Calculations on the gas-phase dissociation IrCp(CO)(NMe3) → Ir(CO)(NMe3) + Cp with PBE0-D3(BJ)//ωB97X-D3(BJ) (remark: not checked against measurements) yield a dissociation energy at 0 K of 2.99 eV.
Calculations on the gas-phase dissociation BMe(OH)2 → B(OH)2 + CH3 with B2GP-PLYP-D3(BJ)//ωB97X-D3(BJ) (remark: not checked against measurements) yield a dissociation energy at 0 K of 4.40 eV.
Calculations on the gas-phase dissociation InCl(NEtMe) → InCl + NEtMe with CCSD(T)//ωB97X-D3(BJ) (remark: not checked against measurements) yield a dissociation energy at 0 K of 0.50 eV.
With ωB97M-V//ωB97X-D3(BJ), we obtain for the gas-phase dissociation tBuOH → (CH3)2COH + CH3 (parent molecule: tert-butanol) (remark: not checked against measurements) a dissociation energy at 0 K of 3.61 eV.
With B2GP-PLYP-D3(BJ)//ωB97X-D3(BJ), we obtain for the gas-phase dissociation ZnMe(SiMe3) → ZnMe + SiMe3 (remark: not checked against measurements) a dissociation energy at 0 K of 2.86 eV.
Calculations on the gas-phase dissociation Ru(allyl)I → RuI + allyl with CCSD(T)//ωB97X-D3(BJ) (remark: not checked against measurements) yield a dissociation energy at 0 K of 3.26 eV.
Calculations on the gas-phase dissociation GeCl(NMe2)2 → GeCl(NMe2) + NMe2 with r2SCAN-D4//ωB97X-D3(BJ) (remark: not checked against measurements) yield a dissociation energy at 0 K of 0.90 eV.
With ωB97M-V//ωB97X-D3(BJ), we obtain for the removal of one hydrogen atom from an isolated NHBr2 molecule to leave NBr2 (remark: not checked against measurements) a dissociation energy at 0 K of 3.53 eV.
With PBE0-D3(BJ)//ωB97X-D3(BJ), we obtain for the removal of one hydrogen atom from an isolated CH3CHF2 molecule to leave CH3CF2 (parent molecule: 1,1-difluoroethane) (remark: not checked against measurements) a dissociation energy at 0 K of 4.07 eV.
Calculations on the gas-phase dissociation SiH(NsBu2) → Si(NsBu2) + H with B2GP-PLYP-D3(BJ)//ωB97X-D3(BJ) (remark: not checked against measurements) yield a dissociation energy at 0 K of 3.17 eV.
Calculations on the removal of one oxygen atom from an isolated Si(O)H(OH) molecule to leave SiH(OH) with r2SCAN-D4//ωB97X-D3(BJ) (remark: not checked against measurements) yield a dissociation energy at 0 K of 6.46 eV.
With r2SCAN-D4//ωB97X-D3(BJ), we obtain for the gas-phase dissociation GaH2Ph → GaHPh + H (remark: not checked against measurements) a dissociation energy at 0 K of 3.36 eV.